First-principles data

Co_ML/Cu(100) (pseudomorphic) / PBEsol (remark: the added element's arrangement is assumed) / d-band center of surface-layer Co relative to the Fermi level -1.38 eV
Co(0001) with 25% of its top-layer atoms replaced by Ti / RPBE (remark: the added element's arrangement is assumed) / d-band center of surface-layer Co relative to the Fermi level -1.29 eV / d-band center of surface-layer Ti relative to the Fermi level 0.72 eV